DFT results

When gaseous InMe(SMe) (name: (methanethiolato)(methyl)indium) is calculated with CCSD(T)//ωB97X-D3(BJ) (remark: not checked against measurements), the vertical ionization energy is 7.19 eV, the adiabatic ionization energy is 6.35 eV, the vertical EA is 1.43 eV, the EA_ad is 1.92 eV and the E(neutral) − E(anion) at the anion's equilibrium geometry is 2.16 eV.